Computed values

compound & symmetry & method & result \\
\hline
MoTe4Br & P-1, No. 2 & r²SCAN+rVV10 & exfoliation energy 18.8 meV/Å²; exfoliation energy 87 meV/atom; layer ionisation energy 5.31 eV \\
BaSrAs & P3m1, No. 156 & r²SCAN+rVV10 & exfoliation energy 39.5 meV/Å²; exfoliation energy 244 meV/atom; exfoliation energy from a better stacking 40.2 meV/Å²; layer states at Fermi level 1.40 per eV per atom; layer step in vacuum level 0.05 eV \\
NiBSe3 & C2/m, No. 12 & r²SCAN+rVV10 & exfoliation energy 20.9 meV/Å²; exfoliation energy 61 meV/atom; exfoliation energy from a better stacking 21.9 meV/Å²; layer ionisation energy 5.42 eV \\
BiCu3O2(SeO3)2Br & Pmmn, No. 59 & r²SCAN+rVV10 & exfoliation energy 43.4 meV/Å²; exfoliation energy 88 meV/atom; layer ionisation energy 5.22 eV \\
LaHCl2 & P6_3/mmc, No. 194 & r²SCAN+rVV10 & exfoliation energy 11.7 meV/Å²; exfoliation energy 41 meV/atom; layer ionisation energy 7.92 eV; layer electron affinity 3.19 eV \\
C2H6NaO3PSe & P21/c & r²SCAN+rVV10 & exfoliation energy 14.1 meV/Å²; exfoliation energy 15 meV/atom; layer ionisation energy 5.20 eV; layer electron affinity 0.86 eV; layer thickness between outermost nuclei 10.71 Å \\
TaVSe4 & C2/m, No. 12 & r²SCAN+rVV10 & exfoliation energy 22.4 meV/Å²; exfoliation energy 79 meV/atom; layer states at Fermi level 0.17 per eV per atom; layer band overlap 0.12 eV; layer work function 5.41 eV \\
TaSe2 & P6_3mc, No. 186 & r²SCAN+rVV10 & exfoliation energy 23.4 meV/Å²; exfoliation energy 82 meV/atom; layer states at Fermi level 0.57 per eV per atom; layer work function 4.78 eV; layer thickness between outermost nuclei 3.26 Å \\
LiBH4·H2O & P2_1/c, No. 14 & r²SCAN+rVV10 & exfoliation energy 18.7 meV/Å²; exfoliation energy 31 meV/atom; layer ionisation energy 7.60 eV; layer electron affinity 0.77 eV \\
NbOCl2 & C2/m, No. 12 & r²SCAN+rVV10 & exfoliation energy 14.3 meV/Å²; exfoliation energy 46 meV/atom; layer ionisation energy 6.36 eV; layer electron affinity 5.38 eV \\
Ge3As2P & C2/m, No. 12 & r²SCAN+rVV10 & exfoliation energy 18.8 meV/Å²; exfoliation energy 64 meV/atom; layer ionisation energy 5.66 eV; layer electron affinity 3.82 eV \\
InGeAsS & P3m1, No. 156 & r²SCAN+rVV10 & exfoliation energy 16.1 meV/Å²; exfoliation energy 51 meV/atom; exfoliation energy from a better stacking 16.6 meV/Å²; layer step in vacuum level 0.17 eV; layer thickness between outermost nuclei 4.94 Å \\
ScPS4 & P-1 & r²SCAN+rVV10 & exfoliation energy 15.0 meV/Å²; exfoliation energy 49 meV/atom; layer ionisation energy 6.78 eV; layer electron affinity 4.54 eV \\
Te2O3F2 & P-1, No. 2 & r²SCAN+rVV10 & exfoliation energy 36.1 meV/Å²; exfoliation energy 81 meV/atom; layer ionisation energy 7.56 eV \\
BiInSe3 & Cmc21 & r²SCAN+rVV10 & exfoliation energy 16.2 meV/Å²; exfoliation energy 45 meV/atom; exfoliation energy from a better stacking 17.5 meV/Å² \\
CuPd3O8 & C2/m & r²SCAN+rVV10 & exfoliation energy 25.9 meV/Å²; exfoliation energy 68 meV/atom; exfoliation energy from a better stacking 26.8 meV/Å²; layer ionisation energy 7.81 eV \\
CuF3 & C2/m, No. 12 & r²SCAN+rVV10 & exfoliation energy 14.4 meV/Å²; exfoliation energy 39 meV/atom; layer ionisation energy 10.15 eV; layer electron affinity 8.38 eV \\
Mn3CrS8 & R-3m, No. 166 & r²SCAN+rVV10 & exfoliation energy 19.4 meV/Å²; exfoliation energy 61 meV/atom; exfoliation energy from a better stacking 20.1 meV/Å²; layer states at Fermi level 0.19 per eV per atom; layer step in vacuum level 0.01 eV \\
Sr2CaRh & Cmcm, No. 63 & r²SCAN+rVV10 & exfoliation energy 49.9 meV/Å²; exfoliation energy 255 meV/atom; layer states at Fermi level 0.44 per eV per atom; layer work function 2.77 eV; layer thickness between outermost nuclei 3.83 Å \\
InSbSe & Cm & r²SCAN+rVV10 & exfoliation energy 15.7 meV/Å²; exfoliation energy 72 meV/atom; layer step in vacuum level 0.51 eV; layer thickness between outermost nuclei 4.23 Å \\
BiScTe3 & R3m, No. 160 & r²SCAN+rVV10 & exfoliation energy 22.6 meV/Å²; exfoliation energy 71 meV/atom; layer step in vacuum level 1.19 eV; layer thickness between outermost nuclei 7.18 Å \\
TaNi2S3 & P2_1/m, No. 11 & r²SCAN+rVV10 & exfoliation energy 23.6 meV/Å²; exfoliation energy 70 meV/atom; layer states at Fermi level 0.64 per eV per atom; layer work function 5.44 eV; layer thickness between outermost nuclei 3.23 Å \\
C20H18N4O15P2V4 & P-1, No. 2 & r²SCAN+rVV10 & exfoliation energy 29.0 meV/Å²; exfoliation energy 34 meV/atom; layer ionisation energy 3.50 eV; layer electron affinity 2.37 eV; layer thickness between outermost nuclei 12.83 Å \\
ZrTaSe4 & C2/m, No. 12 & r²SCAN+rVV10 & exfoliation energy 21.6 meV/Å²; exfoliation energy 82 meV/atom; exfoliation energy from a better stacking 21.9 meV/Å²; layer states at Fermi level 0.35 per eV per atom; layer work function 5.01 eV \\